## HfPbGe2O8 (P2/m)
HSE06 hybrid DFT results
computed smallest direct gap: 2.140 eV

## In1 S2 Sc1 (P6$_{3}$/mmc)
HSE03 results
computed smallest direct gap: 2.090 eV

## C2 In4 S1 Se1 (I$\bar{4}$)
HSE06 hybrid DFT results
computed smallest direct gap: 1.309 eV
hole mass (harmonic mean over directions): 0.223 m_e

## Cu1 In1 Mg2 S4 (I$\bar{4}$2m)
DFT (PBEsol) results
computed smallest direct gap: 1.116 eV

## rock-salt magnesium selenide (Fm$\bar{3}$m)
AM05 results
computed smallest direct gap: 2.494 eV
observed: MgSe (zinc blende, F-43m): band gap = 4.05 eV (300 K)

## yttrium oxytelluride (Y$_{2}$O$_{2}$Te) (I4/mmm)
M06-HF results
computed smallest direct gap: 7.894 eV

## Cs2AgRhH6 (P-3m1)
GW (G0W0 from HSE06) results
computed smallest direct gap: 4.842 eV

## GaAlN2 (Cm), +2.25% uniaxial strain along [100]
HSE06 hybrid DFT results
computed smallest direct gap: 4.136 eV

## Ga2 In1 Sb3 (I$\bar{4}$m2)
HSE06 hybrid DFT results
computed smallest direct gap: 0.484 eV

## Ge5SSeTe3 (Cm), -1% biaxial strain in the (001) plane
HISS+SOC results
computed smallest direct gap: 1.224 eV
energy relative to the unstrained cell: 0.904 meV/atom
mean in-plane stress, positive in tension: -0.546 GPa

## H1 In1 Rb1 Sb1 (P3m1)
r2SCAN meta-GGA results
computed smallest direct gap: 1.013 eV

## Al1 Ga2 P3 (P3m1)
HSE06 hybrid DFT results
computed smallest direct gap: 2.353 eV